{"formula": "a-In–Ga–Zn–O with cation ratio In:Ga:Zn = 3:1:1", "case": "In atom (neighbours O at 2.11, 2.12, 2.18, 2.19 and 2.45 Å; H at 1.85 Å; nearest metal Zn at 3.18 Å; 1.85 Å from the defect) at an O vacancy holding one H (charge -1; as H on metal; the missing O was bonded to 3 In and 1 Zn; nearest metals In at 2.0 Å, Zn at 2.2 Å, In at 2.3 Å, In at 2.3 Å and Ga at 3.0 Å)", "xc": "DFT (r2SCAN)", "remark": "not checked against measurements; a learned potential made the glass; it may ionize in a larger cell; metals trap two of the electrons, and in HSE06 such forms are almost never as stable as charge +1; includes a lasting rearrangement of the glass; without the cell's charged background, about 0.2 eV higher per unit of positive charge; with the core hole its sign may differ", "In 1s binding energy shift in the initial-state approximation, relative to the In mean in the pristine film [eV]": -0.09, "defect-induced initial-state shift in the In 1s binding energy of the same atom [eV]": 0.02}